Simulation summary

Calculations on a C atom (in C5H13O2Si; bonded to 2 H, C and Si) of the adsorbed product of the step O-H* + Si(nPr)(OMe)3 → O-Si(nPr)(OMe)2* + MeOH on α-cristobalite SiO₂ (101) with silanol number α_OH = 4.9 nm⁻² (single silanols) (surface concentration Γ = 0.61 nm⁻²) with r2SCAN+rVV10 (remark: the product may have lower forms) yield a r(C-H) of 1.10 Å, a C–C bond length of 1.54 Å, a r(C-Si) of 1.86 Å and a height z (z = 0 at the top heavy atom of the adsorbate-free surface) of 2.3 Å.